According to PBEsol, PtCu3 (space group Fmmm) has a lattice parameter a of 5.235 Å, a b of 5.239 Å, a c lattice constant of 7.207 Å, a ρ of 12.96 g/cm3, a mean nearest-neighbor separation of 2.584 Å and a mean interatomic distance between copper and its 12 nearest neighbouring atoms of 2.595 Å.

At the r2SCAN+D3(BJ) level, Cd on the Ga site (Cd_Ga) (site 2 of 4) in Ga₄Se₃S (space group P6̄m2, #187) (doped with 12.5% cadmium) shows a lattice parameter a of 3.760 Å, a c lattice constant of 31.50 Å, a mean distance between the dopant and its 4 nearest neighbours of 2.496 Å and a volume change per atom of 1.496 %.